Calculated properties

vdW-DF-cx run on intermetallic Rh7Ir2 [P-31m, #162] finished: net moment = 0.00 μB per atom
r2SCAN meta-GGA run on CdSnSb2 [I-42d] finished: net moment = 0.00 μB per atom
HSE06 hybrid DFT run on Ga2MgGeN4 [I-42m, #121] finished: net moment = 0.00 μB per atom
r2SCAN meta-GGA run on HgAg2SiSe2S2 [Pmn2_1, #31] finished: net moment = 0.00 μB per atom
r2SCAN meta-GGA run on LuRuH3 [Cmcm] finished: net moment = 0.00 μB per atom
r2SCANh run on Hg2AgBS4 [Pmn2_1, #31] finished: net moment = 0.00 μB per atom
DFT (PBEsol) run on calcium lanthanum germanide (CaLaGe3) [Fmmm, #69] finished: net moment = 0.00 μB per atom
r2SCAN meta-GGA run on hafnium titanium nitride (HfTiN) [P3m1, #156] (remark: the magnetic order is undecided) finished: net moment = 0.09 μB per atom
HSE06 hybrid DFT run on magnesium tin oxide (MgSnO3) [Pna2_1, #33] finished: net moment = 0.00 μB per atom
r2SCAN+rVV10 run on lithium beryllium arsenide (LiBeAs) [P4/nmm, #129] finished: net moment = 0.00 μB per atom
r2SCAN meta-GGA run on Ti2GeN [P6_3/mmc, #194] finished: net moment = 0.00 μB per atom
r2SCAN+U run on Cr8O21 [P-1] finished: net moment = 0.00 μB per atom